DFT results

vdW-DF gives monoclinic MoBr2Cl2 [#12] an enthalpy of formation of -1.1 eV per atom.